First-principles data

When HfZrO4 (space group P-4m2) is calculated with r²SCAN, the largest component of the Pockels tensor is 0.88 pm/V, the largest EO figure of merit n³r is 9.48 pm/V and the highest n³r normalized by the relative permittivity in the field direction is 0.42 pm/V.